r2SCAN+rVV10 predicts that a top Hf atom (originally bonded to 6 F; already out on the surface, 6.3 Å from its lattice site) carrying 2 Me2amd (the surface has 2 F fewer; Me2amd = N,N'-dimethylacetamidinate) on fluorinated m-HfO$_{2}$($\bar{1}$11), F areal density 18.3 × 10¹⁴ cm⁻² (after surface restructuring, in a cell of 1.31 nm²) (remark: includes a rearrangement of the surface; the surface has many rebuilt forms, and lower ones may exist; the surface is metastable, as it has a lower form) has a Bader charge of the Hf atom of 2.70 e, a total Bader charge of the ligands of -0.98 e, an outward displacement of the Hf atom of -0.10 Å, a length of the Hf atom's shortest bond to the surface of 2.10 Å and a number of the Hf atom's remaining bonds to the surface of 3.

RPBE gives a Si dangling bond (backed by two O and one Si) near the interface of SiO2 on Si(110) (1.4 Å into the amorphous SiO2 from interface 1, total charge 0, reaction: Si-Cl + H2O → Si-OH + HCl) (remark: one path at one site in one model; not checked against measurements) an energy of the initial state relative to the neutral passivated site alone and H2O in the gas of 0.48 eV and an energy of the final state relative to the neutral passivated site alone and H2O in the gas of 0.38 eV.